LAK on r²SCAN geometries gives an O atom (bonded to 3 In and 1 Zn; to 2 In and 1 Zn without the defect; 3.45 Å from the defect) at an O vacancy (charge 0; the missing O was bonded to 1 Ga and 2 Zn; nearest metals Ga at 1.6 Å, Zn at 1.6 Å, Zn at 2.8 Å, Zn at 3.0 Å and Zn at 3.3 Å) in amorphous InGaZnO_x (In/Ga/Zn molar ratio 2/1/1) (remark: such values missed their lab check; a learned potential made the glass) a ¹⁷O quadrupolar coupling constant C_Q of -1.30 MHz.